{"compound": "Ga2Li3Zn", "space_group": "I4_1/amd", "method": "DFT (r2SCAN)", "cell volume per atom [Å³ per atom]": 14.3}
{"compound": "F2LiNSr2", "space_group": "Immm", "method": "DFT (r2SCAN)", "volumetric mass density [g/cm^3]": 3.71, "decomposition energy (negative if stable) [meV/atom]": 52, "cohesive energy [eV atom⁻¹]": 4.34}
{"compound": "Co2InP2", "space_group": "I4/mmm", "method": "DFT-PBEsol", "ΔEf [eV atom⁻¹]": -0.35}
{"compound": "Cs2PbP2", "space_group": "Ibam", "method": "DFT (r2SCAN)", "volumetric mass density [g/cm^3]": 4.51, "decomposition energy (negative if stable) [meV/atom]": 185, "cohesive energy [eV atom⁻¹]": 2.54}
{"compound": "La10Dy2Al3Sn", "space_group": "Pm", "method": "DFT (r2SCAN)", "volumetric mass density [g/cm^3]": 6.47, "decomposition energy (negative if stable) [meV/atom]": 23, "D(EF) [per eV per atom]": 0.85}
{"compound": "YIn3Te4", "space_group": "Pm-3m", "method": "r2SCAN+rVV10", "magnetic moment per atom [μ_B/atom]": 0.00}
{"compound": "ThZn4", "space_group": "I4/mmm", "method": "DFT (r2SCAN)", "resistivity ρ at 300 K [micro-ohm cm]": 19.9}
{"compound": "Pd2BeAl", "space_group": "Fm-3m", "system": "wavelength: 633, thickness: 10", "method": "DFT-PBEsol", "b* value": 25, "C* (CIE L*C*h)": 26, "solar-weighted absorptance of a planar surface [%]": 25, "luminous transmittance in daylight (10 nm film) [%]": 58, "width of the spectral range with hyperbolic behavior [eV]": 0.00, "reflectance difference between polarizations at 633 nm [points]": 0}
{"compound": "Rb2SeTe2Zr", "space_group": "Cmc2_1", "system": "gap: HSE06, wavelength: 589, thickness: 500", "method": "r2SCAN+rVV10 with independent particles and HSE06's gap", "independent-particle electronic dielectric constant": 5.40}
{"compound": "HfZrSe4S2", "space_group": "Pm", "method": "r2SCAN+rVV10", "cell volume per atom [Å³ per atom]": 22.5}
{"compound": "Zr2CCl2", "space_group": "P-3m1", "method": "DFT-PBEsol", "electrical resistivity of a square nanowire 8 nm wide at 300 K [micro-ohm cm]": 52.7}
{"compound": "Cs2Te3", "space_group": "Cmc21", "method": "DFT (r2SCAN)", "remark": "without LO-TO splitting", "highest-frequency Γ mode without LO–TO splitting [cm-1]": 167}
{"compound": "Ba2S6TiZr", "space_group": "P2_1/c", "method": "hybrid DFT (HSE06)", "calculated band-gap energy [eV]": 1.21}
{"compound": "Li9B18P", "space_group": "Amm2", "method": "DFT (r2SCAN)", "calculated minimum direct band gap [eV]": 0.93}
{"compound": "KPd2Se3", "space_group": "R-3m", "method": "DFT (r2SCAN)", "calculated EP at the smallest direct gap [eV]": 0.48}
{"compound": "Ca2RhH6", "space_group": "Fm-3m", "method": "DFT (r2SCAN)", "r2SCAN electron-phonon resistivity at 300 K in the lowest-resistivity direction [micro-ohm cm]": 16.23, "resistivity anisotropy ρ_max/ρ_min (r2SCAN)": 1, "electrical resistivity due to phonon scattering at 77 K, calculated with Ziman's formula and the r2SCAN functional [micro-ohm cm]": 1.39, "phonon-limited temperature coefficient of resistivity α (300 K) [% per K]": 0.56, "electron transport lifetime τtr at 300 K (Drude model, r2SCAN) [fs]": 34.1, "plasma energy ħω_p (r2SCAN) [eV]": 2.97}